Simulation summary

rVV10 gives Hf3Se4Te2 (space group P3m1) an elastic constant C33 of 42.56 GPa, an elastic constant C44 of 11.27 GPa and a Poisson's ratio (Hill average) of 0.237.
PBEsol predicts that RbAlSbH (space group R3m) has an elastic constant C33 of 42.22 GPa, an elastic constant C44 of 13.69 GPa, a Poisson's ratio (Hill average) of 0.243, a longitudinal speed of sound in a polycrystal of 3.719 km/s, a transverse speed of sound in a polycrystal of 2.166 km/s and an elastic Debye temperature of 239.0 K.
PBEsol predicts that Sc2HfZn6 (space group P6/mmm) has an elastic constant C33 of 134.9 GPa, an elastic constant C44 of 62.61 GPa, a Poisson's ratio (Hill average) of 0.229, a longitudinal speed of sound in a polycrystal of 5.005 km/s, a transverse speed of sound in a polycrystal of 2.967 km/s and an elastic Debye temperature of 384.6 K.
PBEsol gives barium strontium gallium oxide (BaSr2GaO) (space group P4/mmm) an elastic constant C33 of 77.85 GPa, an elastic constant C44 of 26.22 GPa, a Drude plasma energy (mean over directions) of 2.918 eV, a Drude plasma energy (in the basal plane) of 3.090 eV, a Drude plasma energy (along c) of 2.541 eV and a resistivity times mean free path, ρλ (mean over directions) of 20.70 10⁻¹⁶ Ω m².
PBEsol predicts that intermetallic MgTi2Pd3 (space group P4/mmm) has an elastic constant C33 of 207.6 GPa, an elastic constant C44 of 77.98 GPa, a Drude plasma energy (mean over directions) of 4.789 eV, a Drude plasma energy (in the basal plane) of 4.479 eV, a Drude plasma energy (along c) of 5.357 eV and a resistivity times mean free path, ρλ (mean over directions) of 8.933 10⁻¹⁶ Ω m².
rVV10 predicts that HfSnSe2Te2 (space group P-3m1) has an elastic constant C33 of 36.00 GPa, an elastic constant C44 of 4.60 GPa and a Poisson's ratio (Hill average) of 0.326.
PBEsol predicts that intermetallic Sc3PtZn2 (space group P-3m1) has an elastic constant C33 of 200.7 GPa, an elastic constant C44 of 38.62 GPa, a Drude plasma energy (mean over directions) of 3.850 eV, a Drude plasma energy (in the basal plane) of 4.100 eV, a Drude plasma energy (along c) of 3.293 eV and a resistivity times mean free path, ρλ (mean over directions) of 13.03 10⁻¹⁶ Ω m².
PBEsol gives InFeB2O6 (space group R-3) (remark: not the ground state) an elastic constant C33 of 201.9 GPa, an elastic constant C44 of 72.09 GPa, a largest spin moment on one atom of 3.975 μB, a Poisson's ratio (Hill average) of 0.301, a longitudinal speed of sound in a polycrystal of 7.546 km/s and a transverse speed of sound in a polycrystal of 4.026 km/s.